Crystal  Symmetry  System  Functional  Remark  Result
triclinic Pb₂KCs₂Cl₈  No. 2  -  GGA-PBEsol  doubtful: the average over energy may be far from the value at the Fermi level itself, and can even change the other way  average DOS within approximately ±0.4 eV of the Fermi level 0.305 states/eV per atom
Ti8SiC3  R-3m  -  vdW-DF-cx  -  average DOS within approximately ±0.4 eV of the Fermi level 0.713 states/eV per atom
orthorhombic RhCr  No. 38  -  DFT-LDA  -  average DOS within approximately ±0.4 eV of the Fermi level 0.990 states/eV per atom
CsTlTcFCl5  Imm2  -  GGA-PBEsol  -  average DOS within approximately ±0.4 eV of the Fermi level 0.877 states/eV per atom
tetragonal Tl₂Cu₂CaBa₂O₈  No. 139  +2.4% uniaxial strain along [100], other dimensions held  GGA-PBEsol  -  average DOS within approximately ±0.4 eV of the Fermi level 0.153 states/eV per atom; E_strained − E_unstrained 3.645 meV/atom; uniaxial normal stress (compression negative) 3.768 GPa
tetragonal W₂Ca₃N₆  No. 139  -1% biaxial strain in the (001) plane  SCAN  -  average DOS within approximately ±0.4 eV of the Fermi level 0.085 states/eV per atom
orthorhombic Ir₃Ru₃ZrHf₂Sc₃  No. 44  -  rev-vdW-DF2  -  average DOS within approximately ±0.4 eV of the Fermi level 0.341 states/eV per atom
cubic PtTbAs  No. 216  -  mBEEF  -  average DOS within approximately ±0.4 eV of the Fermi level 0.781 states/eV per atom; spin polarisation near the Fermi level -93.12 %; maximum atom-resolved spin moment 5.857 μ_B
TiAlB4  P6/mmm  +3% biaxial strain in the (11-20) plane  MS2  -  average DOS within approximately ±0.4 eV of the Fermi level 0.217 states/eV per atom
monoclinic IrCoTi₈  No. 11  +0.75% shear strain between [001] and [100]  r²SCAN  -  average DOS within approximately ±0.4 eV of the Fermi level 1.180 states/eV per atom; E_strained − E_unstrained 0.192 meV/atom; stress in shear 0.500 GPa
Co6Fe3Al2In  Immm  -  r²SCAN  -  average DOS within approximately ±0.4 eV of the Fermi level 0.491 states/eV per atom; spin polarisation near the Fermi level -25.16 %; maximum atom-resolved spin moment 2.996 μ_B
Y5ScZn6  Immm  -  r²SCAN+D3(BJ)  -  average DOS within approximately ±0.4 eV of the Fermi level 0.772 states/eV per atom
monoclinic Pt₂Zr₂Se₅Te₃  No. 6  -0.8% uniaxial strain along [100]  DFT-LDA  -  average DOS within approximately ±0.4 eV of the Fermi level 0.285 states/eV per atom
triclinic Cr₄SbP₇  No. 1  at 10 GPa  GGA-PBEsol  -  average DOS within approximately ±0.4 eV of the Fermi level 0.387 states/eV per atom
ZrCr6Ge6  P6/mmm  -0.75% uniaxial strain along [0001]  GGA-PBEsol  -  average DOS within approximately ±0.4 eV of the Fermi level 0.846 states/eV per atom; E_strained − E_unstrained 0.943 meV/atom; uniaxial normal stress (compression negative) -2.879 GPa
tetragonal CuIrO₄  No. 109  -  r²SCAN  -  average DOS within approximately ±0.4 eV of the Fermi level 0.556 states/eV per atom; Hill-averaged shear modulus GH 63.03 GPa; Hill-averaged Young's modulus 172.4 GPa; elastic constant C11 430.3 GPa; elastic constant C12 59.86 GPa; elastic constant C13 155.0 GPa